Simulation summary

r2SCAN meta-GGA gives CoFeNi4 in Pmm2 a density of states within about 0.2 eV of the Fermi energy of 0.823 states/eV per atom, a spin polarisation of the electronic states near the Fermi level of -64.44 % and a maximum site-projected spin moment of 3.022 Bohr magnetons.
DFT (PBEsol) predicts that Ti2Cu3Al in Cmmm has a magnetization M of 0.22 μB per atom.
HSE06+D3 predicts that a 2D sheet of Al2Se5 in C2/m (4 monolayers) has an average electron effective mass of 0.25 m_0.
r2SCAN meta-GGA gives AgAu4Pt in Cmmm a lattice parameter a of 4.168 Å, a cell length b of 11.95 Å and a c lattice constant of 4.108 Å.
r2SCAN meta-GGA gives a Fe atom occupying a Ni lattice site in AsNi2 in Fm-3m (1 out of 16) (remark: doubtful) a spin polarisation of the electronic states near the Fermi level of -2.67 % and a net magnetic moment of the simulation cell (spin only) of 4.395 Bohr magnetons.
r2SCAN meta-GGA predicts that the CoLaSb2(100) surface in P4/nmm (slab thickness = 10.9 Å) has a surface energy per unit area of 0.94 J/m².
r2SCAN meta-GGA gives a Tl atom occupying an Al lattice site in Al3SnSr2 in R-3m (1 out of 12) a density of states within about 0.4 eV of the Fermi energy of 0.383 states/eV per atom.
PET-OMat-S (machine-learned potential) predicts that a neutral Si-on-Mo antisite defect (6-fold site) in Mo10PSi5 in C2 (relative to the pure elements, supercell of 32 atoms) has an E_f of 0.74 eV.